DFT results

WSnO4 in Pnna (+4.5% shear strain between [001] and [100]) was studied in PBEsol, where its electron band mass equals 1.11 m_e.

Within r²SCAN, CrPt6Au in P4/mmm (spins alternating (100) planes) is found to have a volume of 15.3 Å³/atom.

Within HSE06, TiVRh in P2/c, no. 13 (-1.5% biaxial strain in the (001) plane) is found to have a volume of 14.1 Å³/atom.

PdIn in P6/mmm, no. 191 was studied in PBEsol, where its computed Eg equals 0.00 eV. Experiment gives PdIn (B2, Pm-3m) a band gap of 0 eV (a metal, no gap).